Computed values

1. AgAu8Pd2 (space group C2/m, #12): r²SCAN+SOC (remark: doubtful: it includes the strain energy of another functional's geometry) energy of formation -0.09 eV/atom
2. Sn4Ir3CoMg4 (space group I-42m, #121): PBEsol energy of formation -0.29 eV/atom
3. CuAgSr (space group P-6m2, #187): r2SCAN energy of formation -0.14 eV/atom
4. HgPbCdMgSe4 (space group I-4, #82): vdW-DF3-opt1 (remark: doubtful: it includes the strain energy of another functional's geometry) energy of formation -0.56 eV/atom